compound, symmetry, case, method, remark, ΔH_f [eV per atom], expt.
trigonal Sn3CGe2, #156, -, r²SCAN, -, 0.5, -
monoclinic Mg6SeSTe4, #12, -, revPBE, -, -1.0, -
In4N3Cl3, Cm, -, MACE-MPA-0 (machine-learned potential), doubtful: it relaxed to a cell whose proportions differ from the given one's by over 8%, -0.2, -
Al2InGa3Sb6, C2, -, GGA-PBEsol, -, 0.0, -
rhombohedral MoSeTe, #160, "nanosheet, 1 monolayer", PBE+D3(BJ), -, -0.3, -
rhombohedral SnZnSe2, #160, "nanosheet, 1 monolayer", LDA, doubtful: it includes the strain energy of another functional's geometry, -0.3, -
orthorhombic TiCoPtAl, #47, -, r²SCAN, doubtful: it includes the strain energy of another functional's geometry, -0.7, -
monoclinic Ge4BiSb3Te10, #6, -, GGA-PBEsol, -, -0.1, -
tetragonal CoNi2RuSi8, #123, -, GGA-PBE, -, -0.4, -
MgSiO3, Ibam, -, PBE+D3(BJ), doubtful: it includes the strain energy of another functional's geometry, -2.7, "MgSiO3 (enstatite, Pbca): formation enthalpy -1545 kJ/mol (298 K)"
orthorhombic Mg2CrMoO8, #38, -, WC, doubtful: it includes the strain energy of another functional's geometry, -2.2, -
Hf2TiSnS8, Pm, -, SevenNet-0 (machine-learned potential), doubtful: it includes the strain energy of another functional's geometry, -1.2, -
4H-SnS2, P63mc, -, PET-OMAD-S+D3(BJ) (machine-learned potential), -, -0.6, "SnS2 (hexagonal, P-3m1): formation enthalpy -153.6 kJ/mol (298.15 K)"
InBi, P4/nmm, -, PET-OMAD-S (machine-learned potential), -, 0.0, -
monoclinic ThTe2I2, #12, -, PET-MAD-S 1.6+D3(BJ) (machine-learned potential), -, -1.4, -
MgZn3O4, R3m, -, SevenNet-l3i5 (machine-learned potential), -, -1.7, -